Computed values

| Compound | Space group | Case | Functional | Result | observed |
|---|---|---|---|---|---|
| tetragonal SiS2 | I-42d | - | HSE06 | theoretical widest gap near the Fermi level 4.197 eV; theoretical gap between filled and empty levels 4.197 eV | - |
| monoclinic As$_2$Se$_3$ | C2/m | vanadium on the As site (3-fold site), substituted fraction x = 1/12 | HSE06 | theoretical widest gap near the Fermi level 1.010 eV; theoretical gap between filled and empty levels 1.010 eV; net spin moment of the cell 2 μB; largest spin moment on one atom 1.935 μB | undoped As2Se3 (amorphous): optical gap = 1.77 eV |